formula & space group & system & method & remark & E_f [eV] & observed \\
\hline
ordered Ta0.8Nb0.2N & P-6m2, No. 187 & neutral antisite Nb on the Ta sublattice (Nb(Ta)) (site 2 of 2), 40-atom simulation cell, with respect to the elemental phases & r²SCAN & - & -0.08 & - \\
wurtzite indium(III) arsenide & - & neutral In vacancy defect (Vac(In)), biaxially strained by -3% in the (0001) plane, supercell of 36 atoms, indium-rich & PET-MAD-S 1.6 (machine-learned potential) & - & 3.72 & - \\
ordered Zr0.5Ti0.5N & R-3m, No. 166 & neutral Ti vacancy defect (Vac(Ti)), 28-atom simulation cell, with respect to the elemental phases & r²SCAN & - & 2.79 & - \\
B3As2Sb & P3m1 & neutral Sb-on-As antisite (site 1 of 2), 24-atom cell, from the pure elements & GGA-PBEsol & - & 0.84 & - \\
Mg5CdO6 & C2/m, No. 12 & neutral O vacancy defect (Vac(O)) (next to 6 Mg), 36-atom simulation cell, with respect to the elemental phases & GGA-PBE & - & 6.50 & - \\
In3Ga3As5Sb & P3m1, No. 156 & neutral antisite Sb on the Ga sublattice (Sb(Ga)) (site 1 of 3), 48-atom simulation cell, with respect to the elemental phases & GGA-PBEsol & doubtful & 1.57 & - \\
NbMoSSe3 & P3m1, No. 156 & neutral Se vacancy defect (Vac(Se)) (site 1 of 3), 24-atom simulation cell, with respect to the elemental phases & MACE-MPA-0 (machine-learned potential) & doubtful: it includes the strain energy of another functional's geometry & 2.28 & - \\
In2GaSb3 & P3m1, No. 156 & neutral antisite In on the Sb sublattice (In(Sb)) (next to 4 In), 24-atom simulation cell, with respect to the elemental phases & GGA-PBE & doubtful: it includes the strain energy of another functional's geometry & 1.22 & - \\
ordered Hf0.75Zr0.25N & P4/mmm, No. 123 & neutral antisite Zr on the Hf sublattice (Zr(Hf)) (site 2 of 2), 32-atom simulation cell, with respect to the elemental phases & GGA-PBEsol & doubtful: two programs disagree under PBEsol & 0.01 & - \\
ordered Zr0.5Ti0.5O2 & I-4m2, No. 119 & neutral O vacancy defect (Vac(O)) (next to 2 Ti and 1 Zr), (001) biaxial strain ε = +1.6%, 30-atom cell, relative to the pure elements & GGA-PBE & - & 4.87 & - \\
CuAu-I ordered In0.5Ga0.5As & - & neutral Ga vacancy defect (Vac(Ga)), 32-atom simulation cell, with respect to the elemental phases & PBE+D3 & doubtful: it includes the strain energy of another functional's geometry & 3.00 & - \\
CrSi2 & I4/mmm & neutral H interstitial, 27-atom cell, Cr-rich & r²SCAN & doubtful: it includes the strain energy of another functional's geometry & 1.40 & - \\
NbWTi2O8 & Pm, No. 6 & neutral O vacancy defect (Vac(O)) (site 3 of 8), 24-atom simulation cell, with respect to the elemental phases & r²SCAN & - & 5.88 & - \\
TiMoS2Se2 & P-6m2, No. 187 & neutral antisite S on the Se sublattice (S(Se)), 24-atom simulation cell, with respect to the elemental phases & r²SCAN & doubtful: it includes the strain energy of another functional's geometry & -0.36 & - \\
SnSi3CGe3 & R3m & neutral Cu interstitial, 32-atom cell, from the pure elements & vdW-DF-cx & doubtful: it includes the strain energy of another functional's geometry & 0.25 & - \\
CdSnF6 & R-3, No. 148 & neutral antisite Sn on the Cd sublattice (Sn(Cd)), 32-atom simulation cell, with respect to the elemental phases & GGA-PBE & - & -0.18 & - \\
Ta3NbSi4C8 & P3m1 & neutral Nb-on-Si antisite (site 2 of 4), 48-atom cell, from the pure elements & GGA-PBE & - & 0.61 & - \\
tellurium-I & - & neutral vacancy (Vac(Te)), 27-atom simulation cell, with respect to the elemental phases & DFT-LDA & doubtful: it includes the strain energy of another functional's geometry & 0.82 & Te (P3121): vacancy formation energy 0.8 eV (single crystal, approximate, from quenched-in acceptor concentration attributed to vacancies, quenching) \\
ordered Hf0.5Zr0.5SeTe & P3m1, No. 156 & neutral H interstitial (H(i)), 24-atom simulation cell, with respect to the elemental phases & GGA-PBEsol & doubtful: it includes the strain energy of another functional's geometry & 0.65 & - \\
ordered WS1.75Te0.25 & P3m1, No. 156 & neutral W vacancy defect (Vac(W)) (site 3 of 4), 36-atom simulation cell, with respect to the elemental phases & r2SCAN+D3(BJ) & - & 6.47 & - \\
CsRbZrCl6 & F-43m, No. 216 & neutral Rb vacancy defect (Vac(Rb)), 36-atom simulation cell, with respect to the elemental phases & PET-OMat-S (machine-learned potential) & - & 3.72 & - \\
C15 ScAl2 & Fd-3m & neutral Al vacancy, 24-atom cell, Sc-rich & GGA-PBE & - & 1.13 & - \\
SiGe5 & I-4m2, No. 119 & neutral Si vacancy defect (Vac(Si)), germanium-rich, 30 atoms/cell & PET-OMat-S (machine-learned potential) & - & 2.46 & - \\
MgIrAl2 & Fm-3m & neutral Mg-on-Al antisite, 32-atom cell, from the pure elements & PET-MAD-S 1.6 (machine-learned potential) & - & 0.38 & - \\
LiSr4Mg & I422 & neutral Mg vacancy, 24-atom cell, from the pure elements & GGA-PBEsol & - & 0.50 & - \\
δ-molybdenum mononitride & P63mc, No. 186 & neutral H interstitial (H(i)), nitrogen-rich, 32 atoms/cell & PET-MAD-S 1.6 (machine-learned potential) & - & 2.08 & - \\
Al8Se5S3 & P3m1 & neutral Al vacancy (site 3 of 8), 48-atom cell, from the pure elements & PET-OMat-S+D3(BJ) (machine-learned potential) & - & 2.50 & - \\
CuAl7 & P2/m & neutral Cu-on-Al antisite (site 5 of 5), 32-atom cell, Cu-rich & DFT-LDA & doubtful: it includes the strain energy of another functional's geometry & -0.20 & - \\
ZnSnO3 & R32 & neutral Sn vacancy, 40-atom cell, from the pure elements & MACE-MPA-0+D3(BJ) (machine-learned potential) & - & 9.25 & - \\
Nb3WSi8 & Immm, No. 71 & neutral Nb vacancy defect (Vac(Nb)) (site 1 of 2), 36-atom simulation cell, with respect to the elemental phases & r²SCAN & - & 4.70 & - \\
NaBiAsBr & R3m, No. 160 & neutral Br vacancy defect (Vac(Br)), 28-atom simulation cell, with respect to the elemental phases & PBE+D3(BJ) & doubtful & 3.10 & - \\
Ag6InSn & P4/mmm, No. 123 & neutral Sn vacancy defect (Vac(Sn)), 32-atom simulation cell, with respect to the elemental phases & GGA-PBEsol & - & 0.93 & - \\